First-principles data

According to r2SCAN meta-GGA, triclinic ordered Cu₂GeTe₁.₅Se₁.₅ (space group P1) has a ΔHf of -0.2 eV/atom.

According to r2SCAN meta-GGA, a neutral missing arsenic atom (v(As)) (site 1 of 5) in rhombohedral GaAl₆P₂As₅ (space group R3m) (42-site supercell, all Δμ = 0 relative to the elemental phases) has a defect formation energy of 3.9 eV.

At the r2SCAN-L level, the tetragonal HfZrMoZn (110) surface (space group P4mm) (thickness t = 11.9 Å) shows a mean density of states in a window of roughly ±0.2 eV centred on EF of 1.027 states/eV per atom.

According to PET-OMat-S (machine-learned potential), rhombohedral ordered In₃Se₀.₇₅S₀.₂₅ (space group R3̄m) has a cell volume per atom of 28 Å3/atom.

According to DFT-LDA, a neutral Y vacancy in MgYCu4 (space group F-43m) (24-atom cell) has a mean density of states in a window of roughly ±0.4 eV centred on EF of 0.498 states/eV per atom.

At the r2SCAN meta-GGA level, a neutral B interstitial in W3RhB3 (space group Cmcm) (42-atom cell, from the pure elements) shows a defect formation energy of 3.4 eV.

According to r2SCAN meta-GGA, monoclinic Ca₂RuSi₂ (space group C2/m) has a cell volume per atom of 21 Å3/atom.

At the PBEsol+U level, a phosphorus atom occupying a sulfur lattice site (P(S)) (next to 2 Co, 1 Cr and 1 Mg) in orthorhombic MgCoCrS₄ (space group Imma) (1 of 16 replaced) (remark: doubtful: the moment doesn't fit the electron count, so bands are partly filled on this k-mesh) shows a net spin magnetization integrated over the cell of 12.33 μ_B and a largest atomic spin magnetic moment of 3.219 μ_B.

At the DFT (PBEsol) level, the tetragonal CCOC (100) surface (space group I4/mmm) (thickness t = 5.7 Å) shows a γ_surf of 0.9 J m⁻².

According to r2SCAN+rVV10, the tetragonal AgCuGa₄ (101) surface (space group P4/mmm) (thickness t = 10.2 Å) has a mean density of states in a window of roughly ±0.2 eV centred on EF of 0.337 states/eV per atom.

At the r2SCAN+rVV10 level, a rhenium atom occupying a technetium lattice site (Re(Tc)) in rhombohedral Ag₂TcI₆ (space group R3̄) (1 of 4 replaced) shows a mean density of states in a window of roughly ±0.4 eV centred on EF of 0.248 states/eV per atom, a DOS spin polarization near EF of -18.73 % and a largest atomic spin magnetic moment of 2.387 μ_B.

According to r2SCAN meta-GGA, Sb substituting for Sn in SnGe11 (space group R3) (1 in 4) has a lattice constant a of 7.029 Å, a unit-cell edge length c of 20.09 Å, an average bond length at the dopant site (4 nearest neighbors) of 2.654 Å and a ΔV_atom/V_atom of 0.456 %.

According to MACE-MPA-0 (machine-learned potential), a neutral Ni interstitial in NiCo2Te4 (space group I41/amd) (28-atom cell, from the pure elements) has a defect formation energy of 0.5 eV.

At the DFT (PBEsol) level, the tetragonal Mg₂Ni₄C (001) surface (space group I4₁/amd) (thickness t = 16.8 Å) shows a mean density of states in a window of roughly ±0.2 eV centred on EF of 0.646 states/eV per atom.

According to HSE06 hybrid DFT, a platinum atom occupying a copper lattice site (Pt(Cu)) in sulvanite-type copper vanadium telluride (1 of 12 replaced) has a calculated largest energy gap near the Fermi level of 0.859 eV and a calculated E_LUMO − E_HOMO of 0.000 eV.

At the HSE06 hybrid DFT level, an arsenic atom occupying a germanium lattice site (As(Ge)) (site 2 of 2) in orthorhombic Mo₁₂PtGe₃ (space group Pmmm) (1 of 6 replaced) (remark: doubtful: the cell isn't fully relaxed) shows a ΔE_sub of 0.3 eV.

According to r2SCAN-L, V2Mo2Al3 (space group R-3m) has a mean density of states in a window of roughly ±0.2 eV centred on EF of 0.781 states/eV per atom.

According to HSE12s, the tetragonal HfTa₄Si₃ (101) surface (space group I4/mcm) (thickness t = 11.3 Å) has a calculated band gap Eg of 0.0 eV.

At the r2SCAN meta-GGA level, a cadmium atom occupying a tin lattice site (Cd(Sn)) in tetragonal WNi₉Sn₂ (space group P4/mmm) (1 of 8 replaced) shows a ΔE_sub of 0.4 eV.

According to r2SCAN meta-GGA, Fe2NiGa (space group P4/mmm) has a ΔHf of -0.2 eV/atom.

According to rVV10, As substituting for S (site 5 of 5) in Zr4S5SeTe2 (space group Pm) (1 in 15) (remark: doubtful) has a ΔE_sub of 2.1 eV.

According to r2SCAN meta-GGA, the rhombohedral La₂BiTe (112̄0) surface (space group R3̄m) (thickness t = 6.9 Å) has a calculated band gap Eg of 0.0 eV.

According to HSE06 hybrid DFT, the rhombohedral Pt₃Te₂ (101̄1) surface (space group R32) (thickness t = 14.1 Å) has a mean density of states in a window of roughly ±0.2 eV centred on EF of 0.322 states/eV per atom.

At the sX-LDA level, LiAuH2 (space group R-3m) shows a calculated min. direct gap of 1.650 eV.

At the SCAN level, a bromine atom occupying an oxygen lattice site (Br(O)) in beta-beryllium monoxide (1 of 32 replaced) (remark: doubtful: it includes the strain energy of another functional's geometry) shows a ΔE_sub of 12.3 eV.

At the rVV10 level, a lithium atom occupying a titanium lattice site (Li(Ti)) in monoclinic titanium trisulphide (space group P2₁/m) (1 of 8 replaced) shows a ΔE_sub of 3.6 eV.

At the DFT (PBEsol) level, orthorhombic HfAl₂Ga (space group F222) (remark: doubtful: two programs disagree under PBEsol) shows a mixing enthalpy with respect to I4/mmm HfGa₃ and I4/mmm HfAl₃ of 6.114 meV atom⁻¹.

At the r2SCAN meta-GGA level, neutral silver on the magnesium site (Ag(Mg)) in tetragonal Ca₄MgAg₃ (space group P4/mmm) (32-atom supercell) shows a mean outward NN displacement Δr around the defect of -0.012 Å and a displacement d_max of the most displaced host atom of 0.124 Å.

At the GAM level, the orthorhombic TlCO₂H (001) surface (space group Pnna) (thickness t = 8.7 Å) shows an ionisation energy of 6.1 eV.

According to DFT (PBEsol), the monoclinic AcHO₂ (100) surface (space group P2₁/m) (thickness t = 13.0 Å) has an electron affinity χ of 1.5 eV.

At the HSE06 hybrid DFT level, KLuO2 (space group R-3m) shows a calculated largest energy gap near the Fermi level of 5.473 eV and a calculated E_LUMO − E_HOMO of 5.473 eV.

According to BEEF-vdW, Fe3Co2 (space group I4/mmm) has a mean density of states in a window of roughly ±0.2 eV centred on EF of 0.682 states/eV per atom, a DOS spin polarization near EF of -63.20 % and a largest atomic spin magnetic moment of 2.712 μ_B.